First-principles data

Calculations on a surface Si atom (bonded to 4 Ni and Si, and to Ru of the adsorbate; 0.2 Å above the adsorbate-free surface's top heavy atom; one of 2 alike) beside intact adsorbed Ru(EtCp)2 on bare Pnma-NiSi(010) (shortest cell edge along b) (coverage 0.44 per nm²) with r2SCAN+rVV10 (remark: the thin slab distorts; the surface is metastable, as it has a lower form; partly dissociated, with a bond stretched by over 18%) yield a shortest Si–Ni bond length of 2.28 Å, a d_max(Si–Ni) of 2.47 Å, a Si-Si bond distance of 2.57 Å and a Si(surface)-Ru(adsorbate) bond distance of 2.42 Å.